DFT results

With r²SCAN+rVV10, we obtain for the band of the antisymmetric C-H stretch of CH3 bonded to three Ru (one mode per cell) at the reacting site after the step AlMe3 → AlMe2* + Me* on Ru(0001)-(2×2)-O (hcp hollow, 1/4 ML) (cell area 1.0 nm²) (remark: the product may have lower forms) an avg. bond length (stretching bonds) of 1.096 Å and a Cartesian interatomic force constant along the bond of 29.4 eV/Å². Calculations on Pd_4 cluster on the clean TaC(100) surface (lowest-energy 3D or upright configuration) with r²SCAN+rVV10 yield a d_min(Pd-Pd) in the cluster of 2.60 Å, a shortest distance to a surface C atom of 1.99 Å, a net Bader charge of the cluster of -0.97 e, a cluster net spin magnetic moment from Hirshfeld analysis of 0.0 μ_B and an energy to detach the cluster from the support with its shape held frozen (positive if bound) of 9.10 eV.